Simulation summary

TaNb5O15 (P1)
functional: r²SCAN
remark: doubtful
mean electron effective mass: 2.11 electron masses

monoclinic ScAlN<sub>2</sub> (Cm)
functional: PBE0
calculated band gap: 4.98 eV

cubic SnOS (P2<sub>1</sub>3)
functional: PBEsol
lattice constant a: 5.725 Å
density: 5.904 g/cm³
mean distance to the nearest neighbour: 2.295 Å
shortest distance between two atoms: 2.114 Å
experiment: SnOS (phase not stated): density 5.31 g/cm³ (experimental, not X-ray)

trigonal NiCuAl (P3m1)
functional: PBE
formation energy: -0.15 eV per atom

Ni2AuAg (C2/m)
functional: EAM (force field)
bulk modulus: 137 GPa

rhombohedral NaLiTa<sub>2</sub>O<sub>6</sub> (R3)
functional: LDA
volume: 10.9 Å³ per atom

orthorhombic Cs<sub>2</sub>Sn<sub>2</sub>Cl<sub>3</sub>Br<sub>3</sub> (Amm2)
functional: PW91
formation energy: -1.67 eV per atom

tetragonal NiAl (P4/mmm), Fe<sub>Ni</sub>, under -1% of biaxial strain in the (001) plane, 12.5% Fe
functional: optB88-vdW
density of states within about 0.4 eV of the Fermi level: 0.488 states/eV per atom
spin polarisation near the Fermi level: -1.23 %
net spin moment of the cell: 1.016 μB
largest spin moment on one atom: 0.795 μB